Simulation summary

1. amorphous MoO$_3$ surface (4.1 OH nm⁻²) representing the native oxide on Mo relative to the amorphous SiO$_2$ surface (4.1 OH nm⁻²), initial uptake of tricarbonyl(trimethylenemethane)ruthenium after the inhibitor trimethoxy(propyl)silane (100 Pa; a full layer wherever it stays), precursor at 10 Pa: transition-state theory on HSE06-D3(BJ)//r²SCAN+rVV10 (no better than guessing on published processes) (remark: r2SCAN+rVV10 missed its lab check on sticking probabilities; first steps on ideal surfaces, not a film's selectivity; one patch of a glass that a learned potential made; the limits are for a further step that takes 1 s or no time; the reference surface relaxed to a lower form; the slab has a lower form; this approach missed its lab check on selectivity; uptake on oxidised Mo is rough) lower limit of log10 of the uptake rate on oxidised Mo over that on SiO2 (250 °C) 1.4, lower limit of log10 of the uptake rate on oxidised Mo over that on SiO2 (350 °C) -0.6, upper limit of log10 of the uptake rate on oxidised Mo over that on SiO2 (250 °C) 3.7, upper limit of log10 of the uptake rate on oxidised Mo over that on SiO2 (350 °C) 6.1